Simulation summary

RbTaVO5F (No. 9)
functional: DD-r2SCANH with spin-orbit coupling
smallest vertical gap relative to the band gap E_g, both from DD-r2SCANH: 0.20 eV

NiH10As4O16 (P-1)
functional: r2SCAN+U+rVV10
calculated band-gap energy: 4.01 eV

copper indium gallium oxide Cu3In2GaO6 (No. 193), temperature: 300, grain: 50
functional: r2SCAN+U
κ_L along c at 300 K (r2SCAN+U, phonon BTE): 16.27 W/mK
κ_L/κ_L,bulk for 50 nm grains at 300 K (r2SCAN+U): 38 %

TmSbTe (P4/nmm)
functional: r2SCAN+rVV10
E_f: -1.23 eV/atom

Li5Zr5Os4AlSn5 (I-4)
functional: r2SCANh
calculated band-gap energy: 0.78 eV

gadolinium titanium niobium oxide Gd9Ti6NbO28 (No. 6)
functional: r²SCAN
E_f: -3.57 eV/atom

yttrium tungstate (Y2W3O12) (No. 15)
functional: r2SCAN0, of the electrons alone, at long wavelengths
refractive index: 1.715
optical anisotropy Δn: 0.039

zinc indium tin nitride ZnIn2SnN4 (No. 31)
functional: r2SCAN+rVV10
bulk elastic modulus: 149 GPa